Computed values

Formula; Symmetry; Case; Method; Result
NaHg2; P6/mmm; -; LAK; "average DOS within approximately ±0.2 eV of the Fermi level 0.306 states/eV per atom; mean Fermi speed 9.940 10⁵ m/s"
Mg3ZnO4; P4/mmm; biaxially strained by -0.8% in the (001) plane; DFT-PBEsol; ε⊥ (normal to the (001) plane) 0.606 %